Calculated properties

3C-SiC (F-43m), bismuth-on-carbon substitution, charge +1, no free-carrier scattering, 1e20 defects/cm³
functional: HSE06 (partly with r2SCAN force constants) + T-matrix and Boltzmann transport
remark: the same calculation in r2SCAN missed its lab check on dopants that give free carriers; the defect's scattering is probably a little low
κL at 200 K: 177 W/(m K)
κL at 400 K: 132 W/(m K)
κL at 600 K: 104 W/(m K)